Simulation summary

According to transition-state theory with Eckart tunneling on ωB97M-V//ωB97X-D3(BJ), the gas-phase ligand exchange Al(CH3)2Cl + SiF4 → Al(CH3)ClF + SiF3CH3 (remark: not checked against measurements) has a log10 of the high-pressure-limit rate constant (cm³ molecule⁻¹ s⁻¹) at 100 °C of -20.8, a log10 of the high-pressure-limit rate constant (cm³ molecule⁻¹ s⁻¹) at 200 °C of -19.5, a log10 of the high-pressure-limit rate constant (cm³ molecule⁻¹ s⁻¹) at 300 °C of -18.7 and a log10 of the high-pressure-limit rate constant (cm³ molecule⁻¹ s⁻¹) at 400 °C of -18.1.
According to HSE06, the (La_Al + Zn_Al) complex in α-Al2O3 [R-3c, no. 167] (most stable configuration of each charge state) (remark: not checked against measurements) has a defect relaxation volume for q = 0 of 22.2 Å³.
According to r2SCAN, the Ru impurity in a Σ7 [-111](321) symmetric tilt boundary of FCC Rh (with 1.23 solute atoms per square nanometre) (remark: this method missed its lab check) has a segregation energy at the most favorable segregation site, referenced to the lowest-energy bulk Rh site (negative means segregation is favorable) of -0.05 eV.
At the rev-vdW-DF2//r2SCAN+rVV10 level, hexafluorobutadiene adsorbed on bare β-Si3N4(0001) (coverage 0.67 per nm², reacted: split into C2F3 (on N and Si), C2F2 (on N and Si) and F (on Si), 1 C-C and 1 C-F bonds opened) (remark: not checked against measurements; the surface is metastable, as it has a lower form; other products may be lower) shows a reactive adsorption energy E_ads vs. gas-phase adsorbate (more negative = stronger binding) of -7.34 eV.
According to RPBE on r2SCAN geometries, vacancy-mediated vanadium diffusion in Ni2Si [Pnma, no. 62] (substitutional on the Ni site, paired with a Ni vacancy, b < a < c setting) has a transition-state vanadium magnetic moment of 0.62 μ_B.
At the PBEsol on HSE06 geometries level, the (Al_La + Va_O) complex in hexagonal La2O3 (net charge +1, electron spin 1/2, host O site with 6 bonds to La averaging 2.73 Å, symmetry close to Cs) shows a N↑ − N↓ summed over all Al atoms of 0.01 electrons, a N↑ − N↓ summed over all La atoms of 0.71 electrons and a N↑ − N↓ summed over all O atoms of 0.28 electrons.
At the RPBE//rev-vdW-DF2 level, the reaction Ni(EtCp)2(g) + 3 Al(N(CH3)2)3(g) → NiAl3(s) + 23/2 C2H2(g) + 9 HCN(g) + 20 H2(g) (remark: this method missed its lab check, putting depositions too far uphill) shows a ΔEel for the reaction of 43.01 eV, a ΔrG at 200 °C, pi = 1 bar for every gas of 12.19 eV, a ΔrG at 300 °C, pi = 1 bar for every gas of 6.99 eV and a ΔrG at 400 °C, pi = 1 bar for every gas of 1.73 eV.
At the optB88-vdW//rev-vdW-DF2 level, Mo(CH2CHCHCH2)3 adsorbed on Mo(110) precovered with 9.1 CO per nm² (1.75 nm² cell) (remark: the same calculation in rev-vdW-DF2 missed its lab check on clean surfaces; the program warned about an electronic state; includes a transfer of charge that depends on the cell, and is probably overstated; an adsorbed state may be short-lived; it binds differently on the clean surface) shows a coverage-induced change in adsorption energy from the clean surface (positive if weaker) of 4.75 eV.
At the optB88-vdW//rev-vdW-DF2 level, NH2 adsorbed on Ru(0001) precovered with 6.9 CH3 per nm² (1.02 nm² cell) (remark: the same calculation in rev-vdW-DF2 missed its lab check on clean surfaces) shows an E_form using NH3 gas and H2 gas as references of -0.28 eV and a coverage-induced change in adsorption energy from the clean surface (positive if weaker) of 0.45 eV.
At the ωB97M-V/SMD//B3LYP-D4 level, the aqueous cleavage of the Si-Si bond of SiHF-Si on an edge of a ten-atom silicon cage capped with H, as on a (100) face (a cluster model of silicon), by F⁻ with NH4⁺ (extra explicit H2O: 3, etchant: 1 mol/L, preassociated, mechanism: associative) (remark: this method missed its lab check; B3LYP-D4 and ωB97M-V disagree, so the saddle may be misplaced) shows a gas-phase electronic energy component of the Gibbs free energy of activation at 25 °C of 45.5 kJ/mol, a continuum solvation term of the activation Gibbs energy ΔG‡ at 25 °C of -46.6 kJ/mol, a zero-point correction to the Gibbs free energy barrier at 25 °C of -3.3 kJ/mol, a thermal enthalpy term ΔH‡_therm of the Gibbs energy of activation at 25 °C of -0.1 kJ/mol and an entropy correction (-TΔS) to the Gibbs activation energy at 25 °C of 57.9 kJ/mol.
At the RPBE//rev-vdW-DF2 level, the reaction Al(Me-amd)Cl2* → Al(Me-amd)Cl* + Cl* on Al-terminated NiAl(100) (Me-amd: N,N'-dimethylacetamidinate) (remark: this method puts whole depositions too far uphill) shows a reaction energy E_rxn, non-interacting separate adsorbates of -0.25 eV.
At the r2SCAN level, an O atom (bonded to 3 In; 2.84 Å from the defect) at interstitial H (charge -1; as a hydroxyl; nearest metals Ga at 2.3 Å, In at 2.3 Å, In at 2.6 Å, In at 2.9 Å and Ga at 2.9 Å) in amorphous indium gallium zinc oxide with an atomic ratio of In:Ga:Zn = 3:2:1 (remark: not checked against measurements; a learned potential made the glass; it may ionize in a larger cell; metals trap two of the electrons, and in HSE06 such forms are almost never as stable as charge +1; without the cell's charged background, about 0.2 eV higher per unit of positive charge; with the core hole its sign may differ) shows an initial-state O 1s core-level shift (CLS) from the mean O binding energy in the defect-free film of -0.37 eV and a defect-induced initial-state shift in the O 1s binding energy of the same atom of 0.08 eV.
According to LAK on r2SCAN geometries, an O atom (bonded to 1 In and 3 Zn; 3.55 Å from the defect) at an O vacancy (charge +2; the missing O was bonded to 1 In and 3 Zn; nearest metals Zn at 2.1 Å, Zn at 2.1 Å, In at 2.5 Å, Zn at 2.8 Å and In at 3.3 Å) in a-In-Zn-O (cation ratio In:Zn = 1:3) (remark: such values missed their lab check; a learned potential made the glass) has a ¹⁷O QCC (C_Q) of -1.14 MHz.
At the RPBE//r2SCAN+rVV10 level, the reaction SnH2* → Sn* + H2(g) (elimination from an adsorbed fragment; the group's H leaves with one of its own H atoms) bridging neighbouring atoms of two dimers in one row (Ge and Ge) on otherwise H-covered Ge(001)-2×1 (2.56 nm² cell) (remark: not checked against measurements; includes a rearrangement after desorption) shows an E_des of the gaseous product of -0.40 eV.
At the PBEsol on HSE06 geometries level, the (Nb_Sn + Va_Sn) complex in tetragonal rutile SnO2 (defect charge -2, electron spin 1/2, point symmetry ~C1) shows a N↑ − N↓ summed over all Nb atoms of 0.00 electrons, a N↑ − N↓ summed over all O atoms of 1.02 electrons and a N↑ − N↓ summed over all Sn atoms of -0.02 electrons.
According to ωB97X-D3(BJ), the gas-phase ligand exchange NbF5 + GeH4 → NbHF4 + GeH3F has a singlet TS entropy relative to isolated reactants (T = 298 K, p = 1 bar) of -132.3 J/(mol K) and a change in zero-point energy on going from the free reactants to the singlet transition state of 6.1 kJ/mol.